First-principles data

formula & space group & functional & remark & energy of mixing from SiO2 and GeO2 in the P41212 structure [meV/atom] \\
\hline
SiGe3O8 & C2 & MACE-MPA-0+D3(BJ) (machine-learned potential) & - & 4.955 \\
Si3GeO8 & C2 & r2SCAN meta-GGA & doubtful: it includes the strain energy of another functional's geometry & 6.352 \\